DFT results

According to r2SCAN meta-GGA, Ta5GaAlSn in No. 69 has a Ta 5d PDOS at EF (states/eV/Ta atom) of 0.78, a Ga 4s PDOS at EF (states/eV/Ga atom) of 0.018, a Ga 4p PDOS at EF (states/eV/Ga atom) of 0.16, an Al 3p PDOS at EF (states/eV/Al atom) of 0.14, a Sn 5s PDOS at EF (states/eV/Sn atom) of 0.021 and a Sn 5p PDOS at EF (states/eV/Sn atom) of 0.13.
According to r2SCAN meta-GGA, Ba12IrAu6 in No. 148 has a Ba 5d PDOS at EF (states/eV/Ba atom) of 0.68, an Ir 5d PDOS at EF (states/eV/Ir atom) of 0.064 and an Au 5d PDOS at EF (states/eV/Au atom) of 0.019.
According to r2SCAN meta-GGA, Mg2Ni3Ge in No. 194 has a Ni 3d PDOS at EF (states/eV/Ni atom) of 0.46, a Ge 4s PDOS at EF (states/eV/Ge atom) of 0.048 and a Ge 4p PDOS at EF (states/eV/Ge atom) of 0.38.
At the r2SCAN meta-GGA level, La2AuAl6Si4 in No. 166 shows a La 5d PDOS at EF (states/eV/La atom) of 0.64, a La 4f PDOS at EF (states/eV/La atom) of 0.077, an Au 5d PDOS at EF (states/eV/Au atom) of 0.027, an Al 3p PDOS at EF (states/eV/Al atom) of 0.13 and a Si 3p PDOS at EF (states/eV/Si atom) of 0.14.
According to r2SCAN meta-GGA, Sc3AsTe2 in C2/c has a Sc 3d PDOS at EF (states/eV/Sc atom) of 1.05, an As 4s PDOS at EF (states/eV/As atom) of 0.003, an As 4p PDOS at EF (states/eV/As atom) of 0.050, a Te 5s PDOS at EF (states/eV/Te atom) of 0.005 and a Te 5p PDOS at EF (states/eV/Te atom) of 0.065.
According to r2SCAN meta-GGA, TiCoSn in No. 62 has a Ti 3d PDOS at EF (states/eV/Ti atom) of 0.71, a Co 3d PDOS at EF (states/eV/Co atom) of 0.53, a Sn 5s PDOS at EF (states/eV/Sn atom) of 0.006 and a Sn 5p PDOS at EF (states/eV/Sn atom) of 0.13.
At the r2SCAN meta-GGA level, SrIrGa in C2/m shows a Sr 4d PDOS at EF (states/eV/Sr atom) of 0.43, an Ir 5d PDOS at EF (states/eV/Ir atom) of 0.85, a Ga 4s PDOS at EF (states/eV/Ga atom) of 0.070 and a Ga 4p PDOS at EF (states/eV/Ga atom) of 0.48.
At the r2SCAN meta-GGA level, LaPt2GaSi in No. 129 shows a La 5d PDOS at EF (states/eV/La atom) of 0.64, a La 4f PDOS at EF (states/eV/La atom) of 0.063, a Pt 5d PDOS at EF (states/eV/Pt atom) of 0.38, a Ga 4s PDOS at EF (states/eV/Ga atom) of 0.040, a Ga 4p PDOS at EF (states/eV/Ga atom) of 0.51 and a Si 3p PDOS at EF (states/eV/Si atom) of 0.23.
At the r2SCAN meta-GGA level, Sr5Zn6 in No. 65 shows a Sr 4d PDOS at EF (states/eV/Sr atom) of 1.04 and a Zn 3d PDOS at EF (states/eV/Zn atom) of 0.006.
At the r2SCAN meta-GGA level, Ca2Rh3PdAs4 in No. 115 shows a Ca 3d PDOS at EF (states/eV/Ca atom) of 0.31, a Rh 4d PDOS at EF (states/eV/Rh atom) of 0.80, a Pd 4d PDOS at EF (states/eV/Pd atom) of 0.45, an As 4s PDOS at EF (states/eV/As atom) of 0.069 and an As 4p PDOS at EF (states/eV/As atom) of 0.42.
According to r2SCAN meta-GGA, SrAg8Al4 in No. 139 has a Sr 4d PDOS at EF (states/eV/Sr atom) of 0.57, an Ag 4d PDOS at EF (states/eV/Ag atom) of 0.046 and an Al 3p PDOS at EF (states/eV/Al atom) of 0.35.
At the r2SCAN+rVV10 level, In2SnSb3 in Cc shows an In 5s PDOS at EF (states/eV/In atom) of 0.047, an In 5p PDOS at EF (states/eV/In atom) of 0.12, a Sn 5s PDOS at EF (states/eV/Sn atom) of 0.30, a Sn 5p PDOS at EF (states/eV/Sn atom) of 0.25, a Sb 5s PDOS at EF (states/eV/Sb atom) of 0.060 and a Sb 5p PDOS at EF (states/eV/Sb atom) of 0.29.